Calculated properties

When the aqueous cleavage of the Si-Si bond of Si(OH)3-SiH3 (a cluster model of silicon) by F⁻ (no further explicit waters, etchant at 1 mol/L, associative path) is calculated with DLPNO-CCSD(T)/CBS//B3LYP-D4 plus ωB97M-V/SMD solvation (remark: this method missed its lab check; with so few waters the separated reactants lie too high, so the etchant seems too reactive), the ΔG of the product complex vs. separated reactants (25 °C) is -147.2 kJ/mol.
When the aqueous cleavage of the Ge-O bond of Ge(OH)2F-OSiH3 (a cluster model of SiGe's oxide) by H2O2 (keeping its O-O bond) (3 further explicit waters, etchant at 1 mol/L, associative path) is calculated with ωB97M-V/SMD//B3LYP-D4 (remark: this method missed its lab check), the ΔG of the product complex vs. separated reactants (25 °C) is 34.6 kJ/mol.